YCdSn3P5 (R3m) by r2SCAN, from the optical spectrum => intraband plasma energy ħω_p 3.05 eV
Li2Mg2Hg5Cd (P4/mmm) by r2SCAN, from the optical spectrum => intraband plasma energy ħω_p 7.54 eV
Li2AuSn2 (I41/amd) by r2SCAN, from the optical spectrum => intraband plasma energy ħω_p 4.72 eV
PdPb (Pm-3m), wavelength: 633, thickness: 10 by PBEsol, from the optical spectrum => intraband plasma energy ħω_p 7.22 eV